crystal, space group, method, computed bandgap [eV]
bismuth bromide, #63, r2SCAN+D4, 2.43